Simulation summary

PET-MAD-S 1.6+D3(BJ) (machine-learned potential) predicts that ordered In0.5Al0.5Sb [P-4m2] has a lowest zone-center optical phonon frequency (negative if imaginary) of 39.19 cm^-1.
WC predicts that Cl4K2RbTl [P2/m] has a theoretical band gap of 4.0 eV.
PBEsol on HSE06 bands + spin-orbit coupling gives Al3As2P [I-4m2] ((001) in-plane biaxial strain of -2%) an orientation-averaged electron mobility at 300 K of 585.5 cm² V⁻¹ s⁻¹, a mean electron mobility in the plane of strain at 300 K of 517.2 cm² V⁻¹ s⁻¹, a μe at 300 K (⊥ strained plane) of 722.0 cm² V⁻¹ s⁻¹, a hole mobility μh at 300 K (averaged over directions) of 319.9 cm² V⁻¹ s⁻¹, a mean μp within the strained plane at T = 300 K of 358.9 cm² V⁻¹ s⁻¹ and a μp normal to the strained plane at 300 K of 242.1 cm² V⁻¹ s⁻¹.
HSE06 predicts that HfMo2VC4 [I4/mmm] (on the lattice of HfNb2VC4) has an electronic density of states near the Fermi level (within about 0.2 eV) of 0.446 states/eV per atom.
HSE06 predicts that Cu2GeHgS2Te2 [Fmm2] (remark: doubtful) has a theoretical band gap of 0.6 eV.
vdW-DF2 gives ordered Ba0.5Sr0.5AgP [P-3m1] a ΔHf of -0.8 eV atom⁻¹.
WC gives AuCd2Zr [P4/mmm] (same cell size and shape as ZrAuIn2) an electronic density of states near the Fermi level (within about 0.2 eV) of 0.982 states/eV per atom and an average Fermi velocity of 3.952 10⁵ m/s.
PBEsol predicts that IO6SrTl [P312] has a stiffness matrix element C33 of 83.90 GPa, a stiffness matrix element C44 of 33.50 GPa, a polycrystalline Poisson's ratio ν (Hill average) of 0.318, a polycrystalline P-wave velocity of 4.498 km s⁻¹, a shear sound speed (polycrystalline) of 2.322 km s⁻¹ and a Debye temperature from elastic constants of 312.0 K.
PET-OMat-S (machine-learned potential) predicts that ordered Ta2Ga0.5Al0.5C [P-6m2] has a shear modulus (VRH average) of 104.6 GPa, an E_VRH of 264.4 GPa, a stiffness matrix element C11 of 312.2 GPa, a stiffness matrix element C12 of 103.6 GPa, a stiffness matrix element C13 of 141.6 GPa and a stiffness matrix element C33 of 281.4 GPa.
PBEsol predicts that Fe2Gd2Mn [Immm] has a ΔHf of 0.0 eV atom⁻¹.
r²SCAN+D3(BJ) predicts that Y5C [R-3m] has a volume per atom of 28 Å³ per atom.
r2SCAN gives CsF6Rb2Sb [R3] a static relative permittivity of 8.
r2SCAN gives beta-cristobalite O2Si [I-42d] a lowest zone-center optical phonon frequency (negative if imaginary) of 140.4 cm^-1, an orientation-averaged phonon thermal conductivity at 300 K of 11.20 W/(m·K), a κ_lat ⊥ c at 300 K of 11.53 W/(m·K), a lattice thermal conductivity κL along c at 300 K of 10.53 W/(m·K) and an average lattice thermal conductivity of the isotopically pure crystal at 300 K of 11.21 W/(m·K). Measurements on O2Si (amorphous, vitreous silica) find a thermal conductivity of 1.4 W/(m K) (298 K). Measurements on O2Si (α) find a thermal conductivity of 6.8 W/(m K) (in the basal plane, 300 K). Measurements on O2Si (α-quartz, P3121) find a thermal conductivity of 12 W/(m K) (along c, 273 K).
vdW-DF3-opt1 gives GaIrSrTi [F-43m] a volume per atom of 18 Å³ per atom.
HSE06 gives AlLi2Se4Tl [I-4] (-3% (001) biaxial strain, out-of-plane dimension fixed) a theoretical band gap of 2.5 eV.
PBEsol predicts that ordered In0.5Ga0.5As0.25Sb0.75 [Pmm2] ((100) in-plane biaxial strain of -1%) (remark: without LO-TO splitting) has a maximum zone-center phonon frequency (no LO-TO splitting) of 220 cm^-1.
r2SCAN gives Sr4Au4As3P [Imm2] (-0.5% biaxial strain in the (001) plane) a theoretical band gap of 0.4 eV.
MS-PBEl predicts that O8ScV2Y [I-4] has a volume per atom of 11 Å³ per atom.
rev-vdW-DF2 gives BIn2P3 [I-4m2] (remark: doubtful: the gap is so narrow that the bands may be inverted) an orientationally averaged effective hole mass (harmonic average) of 0.124 m_e.
LDA predicts that Y2ZrAl6 [P6/mmm] has an electronic density of states near the Fermi level (within about 0.2 eV) of 0.334 states/eV per atom.
vdW-DF3-opt2 gives CaIn4Sb2 [C2/m] an electronic density of states near the Fermi level (within about 0.4 eV) of 0.489 states/eV per atom.
PBEsol predicts that Fe5Ge [Cmmm] (remark: doubtful: it relaxed to a cell whose proportions differ from the given one's by over 8%) has a bulk elastic modulus of 186 GPa.
r2SCAN gives HfMnCoRh [F-43m] an electronic density of states near the Fermi level (within about 0.2 eV) of 0.331 states/eV per atom, an average Fermi velocity of 4.557 10⁵ m/s, a spin polarisation in the vicinity of the Fermi level of 68.69 % and a maximum atom-resolved spin moment of 3.902 μB.
optB88-vdW gives ordered Sn0.5Si3Ge2.5C [R3m] an electronic density of states near the Fermi level (within about 0.4 eV) of 0.072 states/eV per atom.